HISS predicts that As_Si at a Si dangling-bond site backed by three C atoms near the SiO2/4H-SiC{0001} interface (0.8 Å from the SiO2/4H-SiC(0001) Si-face interface (interface 1), on the 4H-SiC side) (remark: one site in one model; shallow levels aren't counted) has an equilibrium charge state for E_F = E_VBM of 4H-SiC of 1 e and a defect charge state with the Fermi level at the conduction band edge of 4H-SiC of 0.00 e.